Simulation summary

r2SCAN meta-GGA run on Al at the Σ9 (114)[1-10] symmetric tilt grain boundary in bcc W, substituting for W, 2.35 solute atoms per nm² finished: shortest Al–W interatomic distance = 2.59 Å, net atomic charge of the Al solute from Bader analysis = 1.64 e, grain boundary expansion relative to the clean boundary, measured along the boundary normal = -0.11 Å